Computed values

We ran LAK on r2SCAN geometries on an O atom (bonded to 1 In, 1 Ga and 2 Zn; 3.14 Å from the defect) at an O vacancy (charge 0; the missing O was bonded to 3 In and 1 Zn; nearest metals In at 2.0 Å, Zn at 2.4 Å, In at 2.5 Å, In at 2.5 Å and In at 3.0 Å) in a-InGaZnO (In:Ga:Zn = 1:3:6) (remark: such values missed their lab check; a learned potential made the glass; it may ionize in a larger cell) and found that its ¹⁷O C_Q is 2.07 MHz.

We ran r2SCAN with half a core hole on an O atom (neighbours Ga at 1.81 Å (which has 4 O), In at 2.05 Å (5 O), In at 2.13 Å (6 O)) in a-InGaZnO4 (cooling rate 3 K/ps) (defect-free, quenched sample 7, 1 eV broadening, energy scale calibrated to ZnO's measured peak) (remark: such values missed their lab check; a learned potential made the glass) and found that its leading-edge position of the O K-edge XAS at σ_abs = 0.25 Mb is 531.84 eV, its O K-edge XAS intensity-weighted average energy (IWAE, 528–548 eV) is 538.77 eV, its O K-edge XANES peak energy (peak 1 of 2) is 536.3 eV and its O K-edge XAS peak position (peak 2 of 2) is 539.6 eV.